The (101) surface of perovskite SrTaO2N (I4/mcm) (a half-occupied layer of SrN termination above O) was studied in r2SCAN, where its mean tensile surface stress (τ11 + τ22)/2 equals -1.5 N/m.